When a (0 0 1)-oriented surface of Ti-Cu-Al compound Ti$_{3}$Cu$_{2}$Al$_{4}$ [C2/m] (13.5 Å thick film) is calculated with BEEF-vdW, the density of states N(E) averaged over approximately E$_{F}$ ± 0.2 eV is 0.590 states/eV per atom.